Formula, Space group, Case, measured, Theory, Remark, Result
ordered In0.5Al0.5Sb(11-20) surface, R3m, 11.2-Å-thick slab, -, MACE-MPA-0 (machine-learned potential), -, surface energy γ 0.45 J/m2
Hg3S2Te(11-20) surface, P3m1, 4.3-Å-thick slab, -, DFT-LDA, -, average nearest-neighbour interatomic distance 2.493 Å; film thickness t from the outermost nuclear positions 3.086 Å; minimum interatomic distance 2.438 Å
CoNiB2(100) surface, Pmn21, 5.9-Å-thick slab, -, GGA-PBEsol, -, average nearest-neighbour interatomic distance 1.910 Å; film thickness t from the outermost nuclear positions 4.399 Å; minimum interatomic distance 1.770 Å
diamond (carbon), -, "point defect v_C^{0}, 54-atom supercell, referenced to the pure elements", "C (graphite, P63/mmc): vacancy formation energy 7 eV (experimental estimate)", PW91, doubtful: it includes the strain energy of another functional's geometry, defect formation enthalpy ΔH_f 6.03 eV
Sr2ZrTiO6, P4mm, -, -, GGA-PBEsol, -, calculated bandgap 2.50 eV
Sr2Ca2SiGe, Pmn21, "(100) surface, 9.8 Å film", -, PW91, -, ionization potential (IP) 2.88 eV
half-Heusler NiMnSb(110) surface, -, 4.2-Å-thick slab, -, GGA-PBE, -, average DOS within approximately ±0.2 eV of the Fermi level 0.655 states/eV per atom; largest single-site spin moment (m_max) 3.697 μ_B
L12 trinickel silicide(111) surface, -, 8.0-Å-thick slab, -, GGA-PBE, -, average DOS within approximately ±0.2 eV of the Fermi level 1.017 states/eV per atom
SrLaCuO4, I4mm, -, -, vdW-DF-cx, doubtful: it includes the strain energy of another functional's geometry, E_form -2.51 eV per atom
ordered Mg0.5Zn0.5Se(11-20) surface, R3m, 8.3-Å-thick slab, -, HSE06@PBE, -, electron affinity 3.51 eV
Nb3VN4, P-6m2, -, -, GGA-PBE, -, E_form -1.13 eV per atom
HfTeS, -, 2D sheet, -, HSEsol, -, calculated bandgap 0.80 eV